DFT results

crystal, space group, system, method, remark, result, experiment
W6Mo3Se26S16, P3, -, HSE06+D3, -, ΔE_f -0.41 eV/atom, -
MnIn18Ga17As35Se, Pm, -, r²SCAN+rVV10, -, shear elastic modulus 35 GPa; modulus of elasticity 88 GPa, -
SrY2PO2N3, Fmm2, (101) slab, r²SCAN, may be polar, E_surf 1.93 J/m², -
Cs2CrO4, Pnma, "(010) slab, no spin", r²SCAN, -, E_surf 0.25 J/m², -
Na3BO3, P21/c, -, r²SCAN, -, shear elastic modulus 27 GPa; modulus of elasticity 70 GPa, -
La12RuIr6, R-3, (11-20) surface, r²SCAN, -, E_surf 0.83 J/m², -
Sr7O(AsO4)4, R-3m, (11-20) slab, r²SCAN, -, E_surf 0.66 J/m², -
Ba2NiNbO6, P63/mmc, -, r²SCAN+U, the crystal is unstable, reaction energy for O2 evolution 1.73 eV per molecule, -
cubic BAs, -, -, r²SCAN, -, magnetization M 0.00 μ_B/atom, -
B-Nb2O5, C2/c, -, G0W0 from r²SCAN, -, calculated electronic energy gap E_g in the G0W0 approximation 4.08 eV, Nb2O5 (U3O8 type): band gap = 3.3 eV
hexagonal PtPb, -, (21-30) slab, r²SCAN, -, E_surf 0.77 J/m², -
LiI, Fm-3m, -, "r²SCAN+rVV10, without spin-orbit coupling, averaged at 300 K, over all directions", -, direction-averaged hole mass 1.04 m0, -
Sc6Ge2VS6, Fm-3m, -, r²SCAN, -, magnetization M 0.00 μ_B/atom, -
LiCa3AlAs2Se2, P2/m, (10-2) surface, r²SCAN+rVV10, -, E_surf 0.71 J/m², -
Tc3CoGe4, R3, -, r²SCAN, -, B_0 187 GPa, -
BaHf3V8O24, P-1, -, HSE06, -, calculated band gap 2.33 eV, -
Rb2CaZrO4, Pbcm, (001) slab, r²SCAN+rVV10, -, E_vac − E_VBM (semilocal DFT) 1.54 eV; EA (semi-local DFT) -2.83 eV, -
Nb3Si2, P4/mbm, -, r²SCAN, -, B_0 203 GPa, -
Co11Ni2In, P4/nmm, -, r²SCAN, the magnetic order is undecided, maximum local magnetic moment 2.01 Bohr magnetons; saturation magnetisation μ_0M_s 1.49 T; unsigned degree of spin polarisation at E_F 54 %; energy of the lowest non-ferromagnetic order relative to the ferromagnetic state -1 meV per magnetic atom, -
Bi2HfO4S, P4/mmm, -, r²SCAN, -, ΔE_f -2.02 eV/atom, -
rhombohedral perovskite KNbO3, -, -, r²SCAN, -, Fröhlich electron–LO-phonon coupling constant α for the conduction band 2.28; binding energy of the large electron polaron 208.2 meV; effective mass of the large electron polaron 1.798 m0; Fröhlich coupling constant for holes 3.48; large hole polaron binding energy 323.4 meV; ε_∞ (polaron model input) 4.87, -
CsNaSbClF6, Cmc21, -, r²SCAN, -, stabilization energy due to electron self-trapping 1.26 eV; energy of the self-trapped electron level below the conduction band edge 3.07 eV; energy gain from electron self-localization on a metal or metalloid atom 1.26 eV, -
K5NbO5, C2/c, -, r²SCAN, -, magnetization M 0.00 μ_B/atom, -
SrIr4Zn8, I4/mmm, -, r²SCAN, -, density 11.06 g/cm³; formation energy ΔE_cp relative to the most competing phases 15 meV atom⁻¹; cohesive energy E_c 3.56 eV/atom; density of states at the Fermi energy 0.35 per eV per atom, -